Calculated properties

[LDA] GaAl₃GeAs₂Se (space group Cm, No. 8) (remark: doubtful): hole effective mass m_h* harmonically averaged over directions = 0.260 m_e
[optB86b-vdW] SnCu₄ (space group I4/m, No. 87): cell volume per atom = 13.7 Å³/atom
[HSE06] AlCdZnNaSe₃S (space group P1, No. 1): speed of sound (shear waves, polycrystal) = 2.064 km/s, θ_D from the mean sound velocity = 235.2 K
[GW (G₀W₀@HSE06)] In3GaAlN5 (space group R3m), +3% biaxial strain in the (10-10) plane, other dimensions held: calculated bandgap = 0.87 eV